| formula | symmetry | case | theory | remark | result |
|---|---|---|---|---|---|
| TaIrSi | Pnma, no. 62 | - | LDA | - | DOS within ~0.4 eV of E_F 0.327 states/eV per atom |
| MgSc2In | Cmcm, no. 63 | - | LDA | - | DOS within ~0.4 eV of E_F 0.838 states/eV per atom |
| Ni3Sn-type Ti3In | - | Cd atom occupying an In lattice site (Cd_{In}), substituted fraction x = 1/6 | HSE06 | - | DOS within ~0.4 eV of E_F 0.739 states/eV per atom |
| URh2Ge2 | Cmme, no. 67 | - | SOGGA11 | not the ground state | DOS within ~0.4 eV of E_F 1.623 states/eV per atom; electron spin polarization in an energy window around E_F 58.77 %; maximum local spin moment 1.736 μB |